## fluorinated m-HfO2(-111) with 18.3 F/nm², reaction Hf(OCH3)3* + F* → Hf vacancy + HfF(OCH3)3(g) at a top Hf atom (originally bonded to 6 F; already out on the surface, 6.3 Å from its lattice site), in a rebuilt form of the surface, 1.31 nm² cell
rev-vdW-DF2//r2SCAN+rVV10 results
remark: not checked against measurements; includes a rearrangement of the surface; the surface has many rebuilt forms, and lower ones may exist; the surface is metastable, as it has a lower form
E_des of the etch product: 2.63 eV